DFT results

We ran transition-state theory on HSE06-D3(BJ)//r2SCAN+rVV10 on the reaction O-H* + Ru(acac)2(CO)2 → O-Ru(acac)(CO)2* + Hacac (Ru(acac)2(CO)2 = bis(acetylacetonato)dicarbonylruthenium) on amorphous SiO2 with 4.1 OH per nm² (1.45 nm² cell, gas at 10 Pa) (remark: r2SCAN+rVV10 missed its lab check on sticking probabilities; an approximate top, which may be no true saddle; crowded by its periodic images; one patch of a glass that a learned potential made; the product can fall back, so it assumes a further step that takes 1 s; the saddle may be that of another motion; the slab has a lower form) and found that its log10(r$_{net}$ / s⁻¹) per site at 150 °C, competing reactions neglected is -6.4, its log10(r$_{net}$ / s⁻¹) per site at 250 °C, competing reactions neglected is -5.8, its log10(r$_{net}$ / s⁻¹) per site at 350 °C, competing reactions neglected is -4.6 and its log10(r$_{net}$ / s⁻¹) per site at 450 °C, competing reactions neglected is -3.8.
We ran transition-state theory on ωB97M-V//r2SCAN+rVV10 on the reaction NH2* + ethanedithiol → C2H5S2* + NH3 (ethanedithiol = 1,2-ethanedithiol) on a-Si$_3$N$_4$ with 4.3 NH$_2$/nm² and 4.3 NH/nm² (1.16 nm² slab cell, gas phase at 10 Pa) (remark: r2SCAN+rVV10 missed its lab check on sticking probabilities; a higher saddle may lie on the way; its edge-sharing tetrahedra may be unusually reactive; one patch of a glass that a learned potential made; the saddle covers only part of the step; the slab has a lower form) and found that its log10(r$_{net}$ / s⁻¹) per site at 150 °C, competing reactions neglected is -5.3, its log10(r$_{net}$ / s⁻¹) per site at 250 °C, competing reactions neglected is -4.5, its log10(r$_{net}$ / s⁻¹) per site at 350 °C, competing reactions neglected is -4.0 and its log10(r$_{net}$ / s⁻¹) per site at 450 °C, competing reactions neglected is -3.6.